| Crystal | Space group | Theory | Fermi-level density of states [per eV per atom] |
|---|---|---|---|
| AsFIrLa | P4/nmm, No. 129 | r²SCAN | 0.14 |
| ScRhPdAl | F-43m | r²SCAN | 0.58 |